DFT results

compound	symmetry	method	result
Bi2OS2	P4/nmm	r2SCAN+rVV10	maximum eigenvalue of the hole effective-mass tensor 15.75 m_0; splitting between the top two valence bands at the VBM 0.14 eV; smallest splitting between the lowest and next conduction bands near the conduction band minimum 0.00 eV; minimum VB1–VB2 splitting over states near the VBM 0.00 eV; larger of the average electron and hole effective masses 0.25 m_0
NaFeSe2	C2/c	r2SCAN+rVV10	maximum eigenvalue of the hole effective-mass tensor 8.96 m_0; splitting between the top two valence bands at the VBM 0.28 eV; smallest splitting between the lowest and next conduction bands near the conduction band minimum 0.06 eV; minimum VB1–VB2 splitting over states near the VBM 0.03 eV
TlCrSnS4	Pm	r2SCAN+rVV10	maximum eigenvalue of the hole effective-mass tensor 3.57 m_0; splitting between the top two valence bands at the VBM 0.21 eV; smallest splitting between the lowest and next conduction bands near the conduction band minimum 0.91 eV; minimum VB1–VB2 splitting over states near the VBM 0.02 eV
Li9Ag3Sb4	P-43m	r2SCAN	maximum eigenvalue of the hole effective-mass tensor 0.29 m_0; splitting between the top two valence bands at the VBM 0.18 eV; smallest splitting between the lowest and next conduction bands near the conduction band minimum 0.00 eV; minimum VB1–VB2 splitting over states near the VBM 0.00 eV; energy separation between the CBM and the opposite-spin conduction band edge 0.00 eV; magnitude of the exchange splitting of the valence band edge 0.00 eV